First-principles data

## Fe3MnTa4 (space group P4/mmm)
r2SCAN meta-GGA results
manganese electric field gradient (Vzz): -0.19 ×10²¹ V/m²
EFG asymmetry parameter η at the Mn site: 0.00
magnitude of CQ(Mn): 1.55 MHz
highest Mn NQR frequency: 0.466 MHz

## InNa4O8Rh3 (space group R-3m)
r2SCAN meta-GGA results
indium electric field gradient (Vzz): 7.14 ×10²¹ V/m²
EFG asymmetry parameter η at the In site: 0.00
magnitude of CQ(In): 133 MHz
highest In NQR frequency: 22.2 MHz
rhodium electric field gradient (Vzz): 2.79 ×10²¹ V/m²
EFG asymmetry parameter η at the Rh site: 0.72

## AgBr3Zn (space group C2/m)
r2SCAN+rVV10 results
silver electric field gradient (Vzz): 7.02 ×10²¹ V/m²
EFG asymmetry parameter η at the Ag site: 0.10
zinc electric field gradient (Vzz): -1.22 ×10²¹ V/m²
EFG asymmetry parameter η at the Zn site: 0.97
magnitude of CQ(Zn): 3.61 MHz
highest Zn NQR frequency: 0.959 MHz

## Nb2Se (space group P4/nmm)
r2SCAN+rVV10 results
selenium electric field gradient (Vzz): 3.83 ×10²¹ V/m²
EFG asymmetry parameter η at the Se site: 0.00